We ran PET-OMat-S (machine-learned potential) on samarium rhodium phosphide (SmRhP) (I4_1md) and found that its modulus of rigidity (Hill average) is 34.46 GPa, its E_Hill is 94.83 GPa, its C11 is 155.6 GPa, its C12 is 95.52 GPa, its C13 is 118.2 GPa and its C33 is 197.9 GPa.
When MnZn2 intermetallic (Pmn2_1) is calculated with SevenNet-l3i5 (machine-learned potential), the modulus of rigidity (Hill average) is 26.74 GPa, the E_Hill is 73.19 GPa, the Poisson's ratio νH in the Hill approximation is 0.369, the polycrystalline longitudinal elastic wave velocity vl is 4.201 km/s, the transverse elastic wave velocity in the polycrystal is 1.915 km/s and the θD from the mean sound velocity is 266.0 K.
We ran MACE-MPA-0 (machine-learned potential) on ordered Si0.5Ge0.5 (P-6m2) and found that its modulus of rigidity (Hill average) is 46.70 GPa, its E_Hill is 117.8 GPa, its C11 is 146.1 GPa, its C12 is 55.54 GPa, its C13 is 41.03 GPa and its C33 is 175.2 GPa.
We ran BEEF-vdW on ordered LiCdP0.5Sb0.5 (R3m) and found that its modulus of rigidity (Hill average) is 22.69 GPa, its E_Hill is 57.66 GPa, its C11 is 72.10 GPa, its C12 is 28.55 GPa, its C13 is 23.25 GPa and its C33 is 83.00 GPa.
We ran PET-OMat-S (machine-learned potential) on Pd2CuAuZn (Cmcm) and found that its modulus of rigidity (Hill average) is 39.57 GPa, its E_Hill is 108.6 GPa, its Poisson's ratio νH in the Hill approximation is 0.372, its polycrystalline longitudinal elastic wave velocity vl is 4.025 km/s, its transverse elastic wave velocity in the polycrystal is 1.814 km/s and its θD from the mean sound velocity is 247.7 K.
When IFCl2 (P-1) is calculated with r²SCAN+D3(BJ), the modulus of rigidity (Hill average) is 5.69 GPa, the E_Hill is 14.40 GPa and the Poisson's ratio νH in the Hill approximation is 0.266.
When Ti2FeNi9 (P4/mmm) is calculated with EAM (force field), the modulus of rigidity (Hill average) is 62.87 GPa, the E_Hill is 165.3 GPa, the C11 is 197.9 GPa, the C12 is 122.1 GPa, the C13 is 129.1 GPa and the C33 is 183.0 GPa.
When iron tin silicide (Fe5Sn2Si) (Cmmm) is calculated with PET-OMat-S (machine-learned potential) (remark: not the ground state), the modulus of rigidity (Hill average) is 43.18 GPa, the E_Hill is 91.20 GPa, the highest phonon frequency at q = 0 for the cell used in the calculation is 293.9 1/cm, the Poisson's ratio νH in the Hill approximation is 0.056, the polycrystalline longitudinal elastic wave velocity vl is 3.305 km/s and the transverse elastic wave velocity in the polycrystal is 2.266 km/s.